{"compound": "α-cristobalite SiO2(101) with 4.9 single silanols per nm²", "system": "reaction Mg-O-H* + LaCp3 → Mg-O-La(C5H5)2* + CpH (next cycle's ligand exchange; following O-H* + MgCp2 → O-Mg(C5H5)* + CpH and then O-Mg(C5H5)* + H2O → O-Mg(OH)* + CpH; the grafted Mg is bonded to two O and one OH of the surface), 1.63 nm² cell", "method": "transition-state theory on HSE06-D3(BJ)//r2SCAN+rVV10", "remark": "r2SCAN+rVV10 missed its lab check on barriers; the reference surface relaxed to a lower form; the starting fragment isn't quite the equation's", "log10 of the rate constant (s⁻¹) for reaction from the adsorbed state at 100 °C": 6.9, "log10 of the rate constant (s⁻¹) for reaction from the adsorbed state at 200 °C": 8.2, "log10 of the rate constant (s⁻¹) for reaction from the adsorbed state at 300 °C": 9.0, "log10 of the rate constant (s⁻¹) for reaction from the adsorbed state at 400 °C": 9.5}